Computed values

With r2SCAN meta-GGA, we obtain for Nb18N19 (niobium nitride) (C2, monoclinic) a ρ of 7.88 g/cm³, a decomposition energy ΔEd (compound minus competing phases) of 59 meV atom⁻¹, an atomization energy per atom of 6.86 eV per atom and a DOS(EF) of 0.13 per eV per atom. With r2SCAN meta-GGA, we obtain for TaW2MoTcO15 (P-1, triclinic) a ρ of 5.80 g/cm³, a decomposition energy ΔEd (compound minus competing phases) of 21 meV atom⁻¹ and an atomization energy per atom of 6.09 eV per atom.